Relaxed structures from a DFT study of interstitial C near the interface of SiO2 on 4H-SiC(11-20)

They can include metastable forms and reference structures, such as a clean host or a free molecule. Learned potentials proposed many of the starting structures, and made any amorphous part.

A periodic cell (C81H4O57Si106, charge -2), relaxed in r2SCAN:
248
Lattice="10.6618 0 0 0 10.0772 0 0.455 0.5969 26.1351" pbc="T T T"
Si 2.798 0.153 0.624
C 2.829 2.074 0.591
C 8.139 2.08 0.569
C 6.405 9.55 0.636
Si 8.124 0.2 0.75
Si 6.37 2.747 0.722
Si 4.582 5.184 0.731
C 4.553 7.081 0.666
C 10.044 7.19 0.747
Si 6.339 7.667 0.705
Si 1.029 2.626 0.782
C 0.92 4.522 0.78
C 6.343 4.622 0.811
Si 9.891 5.319 0.776
C 1.079 9.494 0.755
Si 1.169 7.649 0.892
Si 0.127 0.16 2.23
Si 5.444 0.177 2.163
C 5.478 2.062 2.242
Si 3.708 2.673 2.186
Si 9.023 2.711 2.154
C 3.68 4.552 2.24
C 7.266 7.114 2.246
Si 9.046 7.755 2.249
C 3.671 9.619 2.199
C 0.126 2.044 2.269
C 9.018 4.607 2.276
Si 1.906 5.15 2.289
Si 7.237 5.228 2.31
Si 3.717 7.713 2.257
C 9.023 9.635 2.25
C 1.978 7.025 2.378
C 2.802 2.057 3.744
C 8.137 2.081 3.734
C 6.352 9.62 3.729
Si 2.803 0.167 3.753
Si 8.127 0.191 3.768
Si 1.02 2.675 3.794
Si 6.357 2.689 3.785
C 1.018 4.554 3.821
C 6.353 4.574 3.821
Si 4.582 5.197 3.775
Si 9.909 5.203 3.814
C 4.605 7.098 3.784
C 9.913 7.104 3.797
Si 1.032 7.713 3.832
Si 6.374 7.735 3.778
C 1.03 9.603 3.771
Si 0.133 0.166 5.312
Si 5.464 0.17 5.289
C 0.13 2.056 5.33
C 5.463 2.059 5.317
Si 3.69 2.682 5.293
Si 9.012 2.694 5.301
C 3.69 4.573 5.321
C 9.022 4.578 5.339
Si 1.912 5.201 5.342
Si 7.244 5.197 5.34
C 7.246 7.101 5.325
Si 3.696 7.722 5.315
Si 9.018 7.729 5.326
C 3.689 9.61 5.3
C 9.012 9.62 5.312
C 1.918 7.096 5.357
Si 2.798 0.169 6.84
C 2.797 2.061 6.838
C 8.126 2.064 6.849
C 6.35 9.616 6.84
Si 8.126 0.172 6.851
Si 1.018 2.686 6.868
Si 6.351 2.689 6.85
C 1.025 4.573 6.877
C 6.353 4.576 6.876
Si 4.579 5.204 6.862
Si 9.912 5.205 6.862
C 4.578 7.1 6.853
C 9.906 7.103 6.867
Si 1.022 7.725 6.874
Si 6.354 7.728 6.853
C 1.019 9.613 6.857
C 5.459 2.064 8.399
C 10.786 2.062 8.411
Si 3.679 2.688 8.38
Si 9.013 2.69 8.389
C 3.692 4.574 8.398
C 9.02 4.578 8.402
Si 1.915 5.199 8.407
Si 7.242 5.21 8.405
C 1.911 7.099 8.409
C 7.243 7.105 8.393
Si 3.688 7.724 8.383
Si 9.019 7.728 8.397
C 3.682 9.612 8.386
C 9.013 9.616 8.395
Si 5.46 10.248 8.381
Si 10.789 10.248 8.397
C 2.785 2.056 9.913
C 8.118 2.067 9.935
Si 1.012 2.69 9.949
Si 6.342 2.69 9.944
C 6.361 4.576 9.947
Si 4.584 5.201 9.927
Si 9.91 5.208 9.933
C 4.581 7.096 9.912
C 9.914 7.104 9.935
Si 1.025 7.729 9.939
Si 6.356 7.729 9.921
C 1.011 9.62 9.942
C 6.341 9.619 9.929
Si 2.789 10.241 9.924
Si 8.12 10.251 9.925
C 1.025 4.576 9.952
Si 3.666 2.681 11.437
Si 3.696 7.714 11.435
C 5.441 2.067 11.492
C 10.77 2.08 11.519
Si 8.998 2.694 11.473
C 3.69 4.564 11.468
C 9.032 4.58 11.472
Si 1.922 5.212 11.485
Si 7.254 5.205 11.471
C 1.92 7.104 11.473
C 7.269 7.104 11.453
Si 9.041 7.737 11.469
C 3.674 9.603 11.47
C 9.001 9.623 11.469
Si 5.438 10.254 11.467
Si 10.778 10.26 11.478
C 2.73 2.037 12.923
C 4.641 7.039 12.912
C 8.079 2.049 13.013
Si 6.324 2.691 13.046
C 6.37 4.573 13.034
Si 4.588 5.161 13.007
Si 9.943 5.23 12.98
C 9.944 7.115 13.018
Si 1.063 7.746 13.018
Si 6.378 7.742 12.959
C 0.993 9.622 13.022
C 6.302 9.631 13.003
Si 2.761 10.237 12.999
Si 8.078 10.228 13.001
Si 1.012 2.728 13.07
C 1.074 4.623 13.063
Si 3.559 2.6 14.444
Si 3.849 7.685 14.406
Si 8.969 2.735 14.457
C 9.027 4.616 14.497
Si 7.274 5.302 14.51
C 2.066 7.211 14.543
C 7.254 7.163 14.51
Si 9.012 7.706 14.537
C 3.713 9.526 14.494
C 8.983 9.562 14.486
Si 10.693 10.221 14.522
C 5.347 2.045 14.574
C 10.715 2.041 14.599
C 3.716 4.502 14.591
Si 1.985 5.327 14.601
Si 5.44 10.229 14.585
H 8.497 9.94 15.392
H 2.868 2.092 15.645
O 4.751 7.269 15.746
O 0.955 5.065 15.837
O 3.056 9.474 15.83
O 6.188 9.473 15.849
O 5.461 2.702 15.894
O 6.418 5.017 15.878
Si 10.009 5.319 15.926
O 9.692 6.93 15.869
O 0.557 9.475 15.881
O 8.456 2.344 15.991
O 0.344 2.433 16.01
Si 4.968 4.293 15.988
Si 6.288 7.826 15.972
Si 1.775 8.409 15.968
Si 9.694 2.811 16.96
O 9.605 4.432 17.237
O 4.286 4.636 17.401
O 6.947 7.5 17.423
O 1.64 7.602 17.354
O 9.719 2.075 18.364
Si 7.178 8.119 18.914
Si 4.516 4.287 18.955
Si 1.72 7.789 18.952
O 8.606 8.902 18.974
O 6.106 4.266 19.22
O 3.293 8.058 19.214
O 5.86 9.024 19.183
O 3.864 2.868 19.271
O 0.621 8.912 19.362
O 3.751 10.47 19.506
O 1.407 6.457 19.828
Si 4.389 9.053 19.847
Si 9.329 2.121 19.931
O 3.795 5.378 19.885
Si 9.829 9.214 20.018
O 7.769 2.441 20.12
O 7.264 7.045 20.099
Si 3.293 1.726 20.236
O 1.689 1.921 20.276
O 9.689 0.666 20.486
Si 6.813 3.661 20.553
O 10.183 3.205 20.765
Si 2.493 5.702 20.784
Si 1.015 2.954 21.323
O 7.66 4.826 21.255
O 1.809 4.363 21.354
O 9.728 8.401 21.398
O 4.498 8.736 21.426
O 5.619 3.168 21.485
Si 7.162 6.327 21.55
O 3.731 1.652 21.783
O 3.003 6.63 22.013
O 5.635 6.461 22.053
Si 4.382 7.421 22.372
Si 4.999 2.217 22.636
O 8.128 6.947 22.684
O 1.063 2.303 22.807
Si 8.976 8.314 22.825
O 6.005 1.017 22.965
O 7.949 9.508 23.137
O 6.428 4.221 23.608
Si 7.244 0.656 23.94
O 4.406 7.896 23.908
O 8.268 1.904 23.965
O 4.365 2.771 24.002
O 10.117 8.248 23.976
O 10.095 3.78 24.079
Si 0.898 3.136 24.186
C 7.419 4.535 24.308
O 2.223 4.072 24.367
Si 8.701 3.252 24.785
Si 3.643 3.655 25.124
Si 3.966 8.345 25.392
Si 10.287 8.942 25.426
O 6.485 10.474 25.381
O 4.335 5.074 25.537
Si 7.729 5.898 25.47
O 7.5 7.543 25.517
O 0.956 9.92 25.528
O 3.869 9.982 25.484
O 0.807 2.419 25.638
O 9.134 10.063 25.571
H 6.022 2.855 25.729
O 9.333 5.614 25.677
O 2.479 7.726 25.709
H 1.901 5.514 26.045

A periodic cell (C81H4O57Si106, charge -1, net moment 1 μB), relaxed in r2SCAN:
248
Lattice="10.6618 0 0 0 10.0772 0 0.455 0.5969 26.1351" pbc="T T T"
C 8.123 2.106 0.54
Si 2.798 0.178 0.618
C 2.833 2.108 0.571
C 6.417 9.541 0.614
Si 8.121 0.212 0.719
Si 1.03 2.645 0.746
C 0.886 4.537 0.737
Si 9.817 5.341 0.698
C 4.558 7.128 0.7
C 10.042 7.209 0.731
Si 6.353 7.64 0.655
Si 6.334 2.743 0.762
Si 4.58 5.232 0.81
C 1.081 9.511 0.751
C 6.334 4.594 0.872
Si 1.168 7.663 0.878
Si 9.024 2.737 2.132
Si 0.123 0.178 2.215
Si 5.439 0.169 2.151
Si 3.695 2.688 2.17
C 7.271 7.116 2.228
Si 9.043 7.767 2.224
C 3.662 9.64 2.205
C 9.015 9.656 2.234
C 0.126 2.062 2.252
C 5.458 2.05 2.258
C 3.643 4.564 2.276
C 9.031 4.622 2.266
Si 1.873 5.171 2.268
Si 7.262 5.226 2.296
Si 3.711 7.739 2.256
C 1.973 7.042 2.372
Si 2.794 0.184 3.747
C 2.79 2.073 3.742
C 8.131 2.094 3.723
C 6.35 9.625 3.723
Si 8.122 0.201 3.752
Si 1.009 2.689 3.784
Si 6.346 2.697 3.774
C 1.004 4.57 3.818
C 6.341 4.586 3.819
Si 4.564 5.21 3.79
Si 9.903 5.219 3.791
C 4.603 7.112 3.784
C 9.911 7.121 3.785
Si 1.029 7.727 3.817
Si 6.376 7.738 3.756
C 1.022 9.618 3.766
Si 0.127 0.176 5.303
Si 5.459 0.177 5.277
C 0.123 2.067 5.325
C 5.459 2.07 5.317
Si 3.679 2.693 5.288
Si 9.01 2.702 5.285
C 3.68 4.583 5.332
C 9.01 4.589 5.33
Si 1.906 5.211 5.331
Si 7.233 5.216 5.331
C 1.916 7.107 5.35
C 7.247 7.114 5.315
Si 3.694 7.734 5.308
Si 9.018 7.74 5.31
C 3.683 9.623 5.298
C 9.008 9.632 5.303
Si 2.793 0.176 6.835
Si 8.122 0.181 6.837
C 2.79 2.07 6.838
C 8.121 2.075 6.841
C 4.579 7.109 6.85
Si 6.354 7.736 6.84
C 6.345 9.625 6.834
Si 1.011 2.694 6.858
Si 6.343 2.695 6.851
C 1.016 4.582 6.873
C 6.347 4.584 6.873
Si 4.572 5.214 6.858
Si 9.902 5.217 6.855
C 9.908 7.114 6.856
Si 1.023 7.735 6.865
C 1.014 9.624 6.853
C 5.453 2.071 8.398
C 10.782 2.073 8.409
Si 3.674 2.693 8.376
Si 9.006 2.698 8.383
C 3.683 4.582 8.399
C 9.015 4.586 8.396
Si 1.908 5.214 8.402
Si 7.239 5.216 8.396
C 1.913 7.111 8.404
C 7.244 7.112 8.385
Si 3.689 7.732 8.377
Si 9.019 7.737 8.385
C 3.678 9.621 8.383
C 9.008 9.626 8.384
Si 5.455 10.253 8.375
Si 10.785 10.256 8.389
C 2.781 2.065 9.911
C 8.114 2.073 9.929
Si 6.337 2.694 9.939
C 1.022 4.584 9.949
C 6.353 4.583 9.941
Si 4.577 5.21 9.93
Si 9.909 5.216 9.923
C 4.584 7.105 9.908
C 9.915 7.111 9.925
Si 1.026 7.736 9.933
Si 6.36 7.735 9.915
C 1.006 9.629 9.938
C 6.339 9.625 9.923
Si 2.785 10.249 9.919
Si 8.117 10.254 9.919
Si 1.006 2.696 9.952
Si 3.66 2.686 11.441
C 7.273 7.112 11.447
Si 3.697 7.719 11.434
C 5.437 2.073 11.488
C 10.766 2.087 11.521
Si 8.996 2.698 11.466
C 3.689 4.569 11.47
C 9.028 4.586 11.461
Si 1.922 5.216 11.482
Si 7.25 5.214 11.467
C 1.922 7.111 11.466
Si 9.044 7.742 11.461
C 3.67 9.61 11.464
C 8.999 9.629 11.461
Si 5.436 10.258 11.459
Si 10.775 10.264 11.479
C 2.728 2.041 12.926
C 4.642 7.043 12.909
C 8.077 2.054 13.002
Si 6.323 2.695 13.044
C 6.371 4.577 13.026
Si 4.59 5.165 13.012
Si 9.943 5.237 12.975
C 9.947 7.12 13.009
Si 1.067 7.749 13.017
Si 6.377 7.745 12.957
C 0.99 9.626 13.019
C 6.297 9.637 12.995
Si 2.757 10.238 12.998
Si 8.077 10.234 12.993
Si 1.01 2.731 13.074
C 1.074 4.628 13.057
Si 3.56 2.601 14.449
Si 3.851 7.685 14.408
Si 8.963 2.737 14.451
C 9.029 4.617 14.484
Si 7.28 5.307 14.501
C 2.067 7.21 14.539
C 7.256 7.167 14.503
Si 9.014 7.707 14.533
C 3.711 9.526 14.492
C 8.98 9.563 14.476
Si 10.689 10.222 14.523
C 5.348 2.046 14.574
C 10.707 2.041 14.605
C 3.718 4.505 14.6
Si 1.984 5.33 14.608
Si 5.439 10.228 14.587
H 8.488 9.939 15.381
H 2.861 2.088 15.643
O 4.756 7.269 15.743
O 0.951 5.052 15.834
O 3.05 9.476 15.82
O 6.192 9.474 15.843
O 5.461 2.699 15.889
O 6.432 5.011 15.865
Si 10.006 5.314 15.924
O 9.695 6.926 15.858
O 0.552 9.467 15.875
O 8.425 2.349 15.969
O 0.311 2.426 16.022
Si 4.982 4.293 16.002
Si 6.294 7.826 15.976
Si 1.772 8.403 15.971
Si 9.649 2.805 16.965
O 9.583 4.429 17.228
O 1.63 7.582 17.342
O 4.361 4.633 17.438
O 6.961 7.496 17.418
O 9.609 2.069 18.365
Si 1.73 7.745 18.947
Si 7.199 8.105 18.918
Si 4.558 4.253 18.993
O 8.622 8.9 18.965
O 3.976 2.789 19.236
O 3.319 7.967 19.176
O 5.867 8.991 19.19
O 6.128 4.251 19.352
O 0.644 8.88 19.365
O 3.678 10.393 19.416
O 1.409 6.419 19.826
Si 4.373 9.008 19.81
O 3.771 5.292 19.915
Si 9.303 2.092 19.955
Si 9.848 9.185 20.017
O 7.331 7.018 20.09
Si 3.302 1.67 20.155
O 1.716 1.952 20.226
O 7.755 2.407 20.246
O 9.722 0.641 20.48
O 10.187 3.188 20.737
Si 6.837 3.655 20.689
Si 2.482 5.675 20.807
Si 1.014 2.936 21.303
O 1.781 4.354 21.395
O 7.684 4.833 21.365
O 9.732 8.354 21.385
O 4.447 8.745 21.396
Si 7.18 6.348 21.561
O 3.792 1.577 21.681
O 5.714 3.232 21.747
O 5.634 6.504 21.987
O 3.008 6.614 22.018
Si 4.373 7.44 22.364
Si 5.002 2.076 22.616
O 8.112 6.954 22.735
O 1.039 2.244 22.773
Si 9.011 8.294 22.832
O 6.033 0.896 22.916
O 8.034 9.526 23.134
Si 7.274 0.636 23.927
O 8.229 1.945 23.95
O 4.373 7.985 23.874
O 4.413 2.613 23.994
O 10.165 8.243 23.968
O 10.111 3.774 24.067
Si 0.9 3.091 24.152
O 2.243 3.996 24.292
O 7.648 4.404 24.409
O 5.691 5.644 24.574
Si 8.728 3.262 24.776
Si 3.695 3.629 25.017
C 4.67 5.15 25.302
Si 7.458 5.76 25.365
Si 3.979 8.357 25.39
Si 10.298 8.954 25.41
O 6.497 10.472 25.363
O 7.438 7.471 25.47
O 0.966 9.935 25.523
O 3.88 9.999 25.5
O 9.147 10.086 25.541
O 0.802 2.411 25.624
H 6.03 2.855 25.74
O 9.183 5.678 25.68
O 2.489 7.741 25.708
H 1.894 5.518 26.009

A periodic cell (C81H4O57Si106, charge -1, net moment 1 μB), relaxed in r2SCAN:
248
Lattice="10.6618 0 0 0 10.0772 0 0.455 0.5969 26.1351" pbc="T T T"
Si 2.796 0.156 0.622
C 2.826 2.076 0.598
C 8.137 2.081 0.573
C 6.403 9.548 0.635
Si 8.12 0.202 0.745
Si 6.368 2.75 0.719
Si 4.575 5.185 0.726
C 4.551 7.081 0.666
C 10.043 7.189 0.748
Si 6.339 7.663 0.693
Si 1.025 2.623 0.777
C 0.913 4.519 0.786
C 6.334 4.625 0.819
Si 9.884 5.32 0.772
C 1.077 9.496 0.759
Si 1.167 7.651 0.887
Si 0.122 0.161 2.229
Si 5.442 0.178 2.16
C 5.475 2.062 2.246
Si 3.707 2.672 2.183
Si 9.018 2.712 2.152
C 3.674 4.554 2.244
C 7.266 7.115 2.244
Si 9.045 7.757 2.242
C 3.669 9.62 2.202
C 0.123 2.046 2.273
C 9.014 4.609 2.28
Si 1.9 5.156 2.287
Si 7.235 5.227 2.305
Si 3.715 7.714 2.251
C 9.018 9.638 2.253
C 1.978 7.028 2.378
C 2.798 2.059 3.747
C 8.133 2.083 3.742
C 6.35 9.621 3.731
Si 2.799 0.168 3.75
Si 8.125 0.191 3.767
Si 1.015 2.675 3.796
Si 6.352 2.687 3.778
C 1.012 4.556 3.826
C 6.347 4.574 3.825
Si 4.576 5.199 3.778
Si 9.904 5.205 3.808
C 4.607 7.1 3.782
C 9.914 7.105 3.796
Si 1.033 7.714 3.826
Si 6.375 7.736 3.773
C 1.027 9.604 3.774
Si 0.131 0.166 5.312
Si 5.461 0.17 5.286
C 0.127 2.057 5.334
C 5.462 2.062 5.321
Si 3.685 2.683 5.294
Si 9.012 2.692 5.3
C 3.685 4.574 5.324
C 9.016 4.578 5.342
Si 1.91 5.2 5.34
Si 7.239 5.206 5.338
C 7.249 7.105 5.323
Si 3.697 7.723 5.311
Si 9.021 7.73 5.322
C 3.686 9.612 5.3
C 9.011 9.621 5.314
C 1.92 7.096 5.356
Si 2.796 0.168 6.839
Si 8.125 0.172 6.847
C 2.794 2.062 6.842
Si 6.357 7.728 6.849
C 6.348 9.617 6.84
C 8.124 2.066 6.851
Si 1.015 2.685 6.866
Si 6.347 2.688 6.856
C 1.02 4.574 6.88
C 6.351 4.577 6.877
Si 4.576 5.205 6.857
Si 9.907 5.208 6.865
C 4.582 7.101 6.851
C 9.911 7.105 6.865
Si 1.026 7.726 6.873
C 1.018 9.615 6.859
C 5.456 2.065 8.402
C 10.785 2.065 8.415
Si 3.678 2.686 8.379
Si 9.009 2.691 8.393
C 3.687 4.575 8.398
C 9.018 4.579 8.403
Si 1.912 5.206 8.408
Si 7.242 5.209 8.402
C 1.916 7.103 8.409
C 7.247 7.105 8.391
Si 3.692 7.725 8.381
Si 9.022 7.73 8.394
C 3.682 9.614 8.385
C 9.011 9.618 8.392
Si 5.458 10.247 8.381
Si 10.788 10.249 8.396
C 2.784 2.059 9.913
C 8.116 2.067 9.937
Si 6.34 2.689 9.944
C 6.356 4.578 9.945
Si 4.58 5.205 9.931
Si 9.912 5.21 9.931
C 4.587 7.099 9.91
C 9.918 7.105 9.932
Si 1.028 7.73 9.939
Si 6.362 7.729 9.921
C 1.009 9.622 9.942
C 6.342 9.619 9.927
Si 2.788 10.244 9.922
Si 8.12 10.249 9.926
Si 1.009 2.691 9.956
C 1.025 4.578 9.953
Si 3.664 2.682 11.442
Si 3.7 7.715 11.437
C 5.441 2.069 11.492
C 10.768 2.082 11.521
Si 8.998 2.694 11.474
C 3.691 4.565 11.468
C 9.03 4.582 11.468
Si 1.924 5.212 11.485
Si 7.252 5.209 11.473
C 1.925 7.106 11.471
C 7.275 7.107 11.452
Si 9.046 7.737 11.468
C 3.674 9.605 11.465
C 9.002 9.624 11.466
Si 5.439 10.254 11.463
Si 10.778 10.26 11.483
C 2.73 2.037 12.923
C 4.645 7.04 12.91
C 8.08 2.051 13.011
Si 6.326 2.692 13.048
C 6.373 4.575 13.031
Si 4.592 5.162 13.01
Si 9.943 5.233 12.983
C 9.949 7.117 13.015
Si 1.069 7.746 13.021
Si 6.379 7.742 12.961
C 0.993 9.622 13.021
C 6.3 9.634 12.998
Si 2.76 10.235 12.998
Si 8.079 10.231 12.999
Si 1.012 2.728 13.071
C 1.074 4.625 13.059
Si 3.561 2.599 14.446
Si 3.853 7.685 14.409
Si 8.97 2.735 14.462
C 9.029 4.615 14.494
Si 7.277 5.305 14.511
C 2.07 7.211 14.542
C 7.257 7.165 14.508
Si 9.016 7.706 14.539
C 3.715 9.526 14.49
C 8.984 9.562 14.48
Si 10.694 10.222 14.524
C 5.348 2.046 14.575
C 10.716 2.041 14.597
C 3.716 4.502 14.588
Si 1.986 5.33 14.607
Si 5.442 10.228 14.589
H 8.493 9.939 15.385
H 2.863 2.089 15.642
O 4.756 7.271 15.745
O 0.955 5.061 15.835
O 3.054 9.481 15.817
O 6.194 9.475 15.844
O 5.46 2.704 15.887
O 6.418 5.016 15.872
Si 10.01 5.318 15.93
O 9.696 6.929 15.865
O 0.556 9.47 15.876
O 8.455 2.341 15.988
O 0.341 2.437 16.002
Si 4.968 4.296 15.995
Si 6.293 7.827 15.98
Si 1.778 8.409 15.974
Si 9.693 2.807 16.965
O 9.6 4.429 17.234
O 4.285 4.636 17.401
O 6.957 7.497 17.422
O 1.648 7.6 17.353
O 9.723 2.071 18.363
Si 7.182 8.118 18.919
Si 4.52 4.285 18.96
Si 1.726 7.788 18.957
O 8.612 8.896 18.973
O 6.112 4.268 19.212
O 3.3 8.055 19.211
O 5.863 9.026 19.167
O 3.869 2.863 19.264
O 0.625 8.91 19.357
O 3.753 10.467 19.509
O 1.412 6.454 19.827
Si 4.397 9.051 19.845
Si 9.332 2.119 19.934
O 3.799 5.375 19.888
Si 9.834 9.212 20.017
O 7.773 2.443 20.114
O 7.257 7.047 20.106
Si 3.301 1.725 20.239
O 1.697 1.92 20.278
O 9.692 0.663 20.484
Si 6.818 3.664 20.549
O 10.189 3.204 20.764
Si 2.496 5.7 20.787
Si 1.021 2.953 21.323
O 7.666 4.825 21.255
O 1.813 4.363 21.361
O 9.733 8.401 21.398
O 4.518 8.727 21.422
O 5.619 3.176 21.476
Si 7.165 6.323 21.556
O 3.743 1.657 21.784
O 3.007 6.631 22.014
O 5.641 6.449 22.07
Si 4.389 7.417 22.369
Si 5.008 2.232 22.638
O 8.133 6.946 22.687
O 1.064 2.302 22.809
Si 8.979 8.312 22.823
O 6.014 1.03 22.969
O 7.95 9.504 23.146
O 6.401 4.17 23.628
Si 7.248 0.656 23.938
O 4.408 7.898 23.908
O 8.287 1.892 23.974
O 4.342 2.753 24.008
O 10.121 8.246 23.976
O 10.1 3.788 24.086
Si 0.897 3.136 24.184
C 7.41 4.514 24.306
O 2.215 4.078 24.38
Si 8.702 3.256 24.772
Si 3.637 3.654 25.12
Si 3.965 8.346 25.386
Si 10.288 8.94 25.421
O 6.485 10.48 25.385
O 4.326 5.074 25.543
Si 7.714 5.884 25.455
O 7.495 7.534 25.512
O 0.958 9.919 25.534
O 3.869 9.982 25.49
O 0.805 2.415 25.639
O 9.136 10.058 25.579
H 6.006 2.853 25.739
O 9.321 5.614 25.684
O 2.48 7.726 25.711
H 1.895 5.509 26.05

A periodic cell (C81H4O57Si106), relaxed in r2SCAN:
248
Lattice="10.6618 0 0 0 10.0772 0 0.455 0.5969 26.1351" pbc="T T T"
Si 2.802 0.156 0.615
C 2.835 2.078 0.576
C 8.136 2.071 0.584
C 6.402 9.555 0.649
Si 4.581 5.189 0.705
C 4.559 7.084 0.657
C 10.054 7.203 0.746
Si 6.335 7.682 0.716
C 1.082 9.505 0.75
Si 8.123 0.183 0.754
Si 1.031 2.627 0.766
Si 6.365 2.729 0.764
C 0.933 4.523 0.774
C 6.362 4.612 0.782
Si 9.918 5.337 0.774
Si 1.178 7.661 0.884
Si 0.131 0.163 2.227
Si 5.441 0.174 2.174
Si 3.704 2.676 2.177
Si 9.037 2.718 2.163
C 3.691 4.558 2.229
C 7.272 7.112 2.242
Si 9.055 7.759 2.245
C 3.673 9.623 2.195
C 0.134 2.049 2.264
C 5.47 2.06 2.252
C 9.032 4.613 2.266
Si 1.914 5.163 2.283
Si 7.257 5.225 2.3
Si 3.719 7.716 2.25
C 9.024 9.64 2.254
C 1.985 7.033 2.371
Si 2.803 0.169 3.749
C 2.804 2.062 3.737
C 8.14 2.086 3.734
C 6.356 9.623 3.73
Si 8.131 0.192 3.773
Si 1.022 2.678 3.796
Si 6.358 2.688 3.785
C 1.024 4.56 3.816
C 6.354 4.577 3.807
Si 4.581 5.203 3.777
Si 9.917 5.209 3.806
C 4.614 7.103 3.776
C 9.922 7.108 3.791
Si 1.041 7.718 3.826
Si 6.381 7.737 3.778
C 1.032 9.607 3.768
Si 0.137 0.168 5.312
Si 5.466 0.171 5.29
C 0.134 2.059 5.326
C 5.468 2.064 5.316
Si 3.69 2.686 5.292
Si 9.022 2.693 5.301
C 3.692 4.576 5.314
C 9.022 4.58 5.331
Si 1.918 5.204 5.339
Si 7.247 5.212 5.335
C 7.256 7.108 5.318
Si 3.702 7.727 5.311
Si 9.028 7.733 5.323
C 3.691 9.616 5.294
C 9.017 9.624 5.31
C 1.926 7.099 5.351
Si 2.801 0.17 6.839
Si 8.13 0.174 6.848
C 2.799 2.065 6.833
C 8.13 2.068 6.843
C 4.588 7.103 6.844
C 6.354 9.619 6.836
Si 1.022 2.688 6.865
Si 6.353 2.689 6.857
C 1.026 4.576 6.872
C 6.357 4.579 6.865
Si 4.582 5.208 6.854
Si 9.914 5.211 6.864
C 9.917 7.107 6.859
Si 1.032 7.729 6.873
Si 6.362 7.731 6.85
C 1.024 9.617 6.853
C 5.461 2.067 8.395
C 10.79 2.068 8.407
Si 3.683 2.688 8.377
Si 9.015 2.693 8.391
C 3.692 4.577 8.39
C 9.023 4.581 8.395
Si 1.917 5.209 8.406
Si 7.248 5.211 8.399
C 1.921 7.105 8.403
C 7.252 7.106 8.385
Si 3.697 7.727 8.38
Si 9.027 7.732 8.393
C 3.686 9.616 8.379
C 9.016 9.621 8.387
Si 5.462 10.249 8.381
Si 10.793 10.251 8.395
C 2.788 2.061 9.905
C 8.121 2.069 9.929
Si 6.345 2.691 9.942
C 1.029 4.58 9.945
C 6.36 4.579 9.937
Si 4.585 5.207 9.928
Si 9.917 5.212 9.928
C 4.591 7.101 9.904
C 9.923 7.107 9.927
Si 1.032 7.733 9.937
Si 6.366 7.731 9.919
C 1.013 9.624 9.935
C 6.346 9.621 9.922
Si 2.792 10.246 9.921
Si 8.123 10.251 9.924
Si 1.014 2.692 9.953
Si 3.668 2.684 11.438
C 7.279 7.109 11.447
Si 3.703 7.717 11.434
C 5.445 2.071 11.485
C 10.772 2.084 11.514
Si 9.002 2.695 11.47
C 3.695 4.566 11.461
C 9.033 4.583 11.461
Si 1.928 5.214 11.482
Si 7.256 5.212 11.47
C 1.928 7.108 11.465
Si 9.049 7.739 11.466
C 3.677 9.607 11.459
C 9.006 9.626 11.461
Si 5.442 10.256 11.46
Si 10.781 10.262 11.479
C 2.733 2.039 12.915
C 4.647 7.041 12.905
C 8.083 2.053 13.004
Si 6.329 2.694 13.044
C 6.376 4.576 13.025
Si 4.595 5.164 13.005
Si 9.946 5.235 12.979
C 9.951 7.118 13.011
Si 1.071 7.748 13.018
Si 6.381 7.744 12.957
C 0.996 9.623 13.015
C 6.303 9.635 12.993
Si 2.762 10.237 12.995
Si 8.082 10.232 12.995
Si 1.016 2.729 13.065
C 1.077 4.626 13.053
Si 3.563 2.599 14.44
Si 3.853 7.686 14.404
Si 8.973 2.735 14.454
C 9.03 4.616 14.49
Si 7.279 5.306 14.508
C 2.071 7.212 14.538
C 7.259 7.166 14.503
Si 9.018 7.707 14.536
C 3.716 9.528 14.487
C 8.985 9.563 14.475
Si 10.695 10.223 14.518
C 5.351 2.047 14.57
C 10.72 2.043 14.588
C 3.717 4.503 14.581
Si 1.988 5.331 14.603
Si 5.443 10.23 14.586
H 8.495 9.941 15.38
H 2.865 2.087 15.634
O 4.756 7.27 15.74
O 0.957 5.062 15.832
O 3.056 9.48 15.815
O 6.196 9.475 15.84
O 5.461 2.705 15.883
O 6.418 5.019 15.869
Si 10.012 5.318 15.926
O 9.696 6.929 15.862
O 0.558 9.475 15.871
O 8.459 2.339 15.98
O 0.347 2.438 15.992
Si 4.968 4.297 15.986
Si 6.293 7.828 15.971
Si 1.777 8.411 15.968
Si 9.699 2.805 16.952
O 9.604 4.425 17.23
O 4.278 4.634 17.393
O 6.952 7.499 17.418
O 1.637 7.607 17.351
O 9.733 2.059 18.349
Si 7.175 8.13 18.904
Si 4.497 4.297 18.952
Si 1.708 7.796 18.951
O 8.598 8.918 18.965
O 6.085 4.277 19.229
O 3.281 8.06 19.216
O 5.85 9.024 19.168
O 3.857 2.876 19.283
O 0.612 8.921 19.363
O 3.745 10.475 19.511
O 1.389 6.467 19.831
Si 4.383 9.053 19.837
Si 9.325 2.119 19.91
O 3.776 5.385 19.882
Si 9.818 9.224 20.011
O 7.764 2.444 20.08
O 7.269 7.061 20.099
Si 3.266 1.728 20.224
O 1.665 1.929 20.262
O 9.679 0.672 20.493
Si 6.812 3.654 20.535
O 10.161 3.218 20.748
Si 2.475 5.711 20.781
Si 0.992 2.968 21.3
O 7.647 4.823 21.254
O 1.792 4.372 21.36
O 9.699 8.401 21.39
O 4.504 8.737 21.419
O 5.66 3.131 21.512
Si 7.158 6.331 21.533
O 3.685 1.663 21.785
O 2.998 6.63 22.016
O 5.635 6.455 22.055
Si 4.379 7.422 22.356
Si 4.972 2.179 22.61
O 8.123 6.923 22.702
O 1.022 2.314 22.791
Si 8.966 8.303 22.817
O 5.952 0.97 22.989
O 7.93 9.488 23.158
O 6.562 4.282 23.57
Si 7.204 0.624 23.944
O 4.417 7.893 23.901
O 8.208 1.899 23.982
O 4.447 2.85 23.979
O 10.109 8.246 23.974
O 10.052 3.766 24.091
Si 0.879 3.138 24.167
C 7.437 4.558 24.347
O 2.217 4.056 24.352
Si 8.723 3.174 24.844
Si 3.64 3.658 25.1
Si 3.969 8.35 25.373
Si 10.294 8.949 25.413
O 6.468 10.469 25.404
O 4.342 5.075 25.52
Si 7.773 5.967 25.489
O 7.515 7.584 25.524
O 0.961 9.931 25.523
O 3.87 9.987 25.477
O 0.785 2.432 25.63
O 9.139 10.07 25.573
H 6.058 2.864 25.73
O 9.363 5.652 25.665
O 2.485 7.731 25.705
H 1.916 5.517 26.04
